| Crystal | Symmetry | Functional | Mass density [g/cm3] | Energy relative to competing phases [meV per atom] | Cohesive energy [eV/atom] | Density of states at the Fermi level [per eV per atom] | observed |
|---|---|---|---|---|---|---|---|
| Y<sub>3</sub>Pd intermetallic | Pnma, No. 62 | r²SCAN | 5.48 | -12 | 4.60 | 0.92 | - |
| AgBiTe<sub>2</sub> (silver bismuth telluride) | R-3m, No. 166 | r2SCAN+rVV10 | 8.18 | 13 | 2.87 | 0.04 | AgBiTe2 (phase not stated): density 8.14 g/cm³ (X-ray density) |